Simulation summary

Crystal & Space group & Case & Method & Remark & Equilibrium activation energy of diffusion by V vacancies, from its most stable site (V-rich) [eV] & Equilibrium activation energy of diffusion by V vacancies, from its most stable site (N-rich) [eV] \\
\hline
hexagonal VN (vanadium(III) nitride) & P$\bar{6}$m2 & chromium impurity atoms dissolved, element-rich limits at μ$_{i}$ = μ$_{i}$(pure element) or where a vacancy formation energy reaches zero, other compounds neglected & RPBE on r²SCAN geometries & the same calculation in r2SCAN missed its lab check & 6.59 & 4.65 \\